DFT results

compound & space group & system & method & remark & result & observed \\
\hline
Mg$_{2}$ZnS$_{3}$ & No. 193 & - & PBEsol+U & - & cell volume per atom 18.2 Å3/atom & - \\
TaMo$_{8}$ & No. 139 & shear strain of +2.25% between the [001] and [100] directions & r2SCAN & - & lowest zone-center optical phonon frequency (negative if imaginary) 126.6 1/cm & - \\
Ni$_{8}$Sn & No. 139 & biaxially strained by +1.5% in the (001) plane & r2SCAN & - & lowest zone-center optical phonon frequency (negative if imaginary) 127.6 1/cm & - \\
Mg3Y6Cu2Ni & Cmmm & -1% biaxial strain in the (010) plane & PET-OMat-S (machine-learned potential) & - & lowest zone-center optical phonon frequency (negative if imaginary) 68.54 1/cm & - \\
Rb$_{2}$GeF$_{2}$Cl$_{4}$ & No. 139 & - & r2SCAN & without LO-TO splitting & ω$_{max}$(Γ) 608 1/cm & - \\
3C-Ag & - & - & r2SCAN & - & λ 0.141; mean free path of electrons at 300 K 49.43 nm & electron–phonon coupling constant 0.13 (recommended thermodynamic lambda) \\
Nb$_{4}$Mo & No. 87 & biaxially strained by +1% in the (001) plane & HSE06 & - & cell volume per atom 17.5 Å3/atom & - \\
Si5CGe4 & I-4m2 & at 12 GPa & r²SCAN+SOC & - & cell volume per atom 16.9 Å3/atom & - \\
Sr$_{3}$Bi$_{2}$Se$_{6}$ & No. 166 & - & r²SCAN+D3(BJ)-ATM & - & calculated VBM–CBM gap 1.01 eV & - \\
Cu$_{2}$SiO$_{4}$ & No. 122 & +1.6% (001) biaxial strain, out-of-plane dimension fixed & PBEsol & - & D(E) averaged from about 0.4 eV below to about 0.4 eV above E$_{F}$ 0.849 states/eV per atom; degree of spin polarisation around E$_{F}$ -28.98 %; maximum local spin moment 0.397 μ_B & - \\
Ga6N5P & P31m & - & r2SCAN & - & cell volume per atom 12.6 Å3/atom & - \\
SrMgZn$_{3}$ & No. 119 & - & PBEsol & - & ρλ figure of merit for c-axis transport 11.80 10⁻¹⁶ Ω m² & - \\
Ti$_{2}$SnSe$_{6}$ & No. 164 & - & PBEsol & - & D(E) averaged from about 0.2 eV below to about 0.2 eV above E$_{F}$ 0.250 states/eV per atom & - \\
Sr$_{3}$PbS$_{4}$ & No. 47 & - & r2SCAN & - & heat of formation -2.04 eV per atom & - \\
Ca3SnS4 & P4/mmm & - & HSE06 & - & cell volume per atom 23.6 Å3/atom & - \\
Cu$_{3}$BiTe$_{4}$ & No. 12 & - & HISS & - & cell volume per atom 25.1 Å3/atom & - \\